1. scandium aluminate (ScAlO3) (C2/m), Vac_Al (q = 0), 30-atom cell: GGA-PBE M_tot per cell 2.999 μB, largest on-site spin moment 0.470 μB
2. GeBiSbTe4 (R3m), 2D form, 1 layer: SevenNet-0 (machine-learned potential) (remark: doubtful: it includes the strain energy of another functional's geometry) heat of formation -0.18 eV/atom
3. 3C-SiC (F-43m), Sn substituting for Si, 1 in 27: HSE06@PBE computed largest spacing between adjacent energy levels near the Fermi level 2.217 eV, computed HOMO-LUMO gap 2.217 eV [observed: undoped SiC (3C, F-43m): band gap = 2.2 eV (298 K)]
4. Ti3Cu2Al2 (I4mm): WC electronic density of states near the Fermi level (within about 0.4 eV) 0.706 states/eV per atom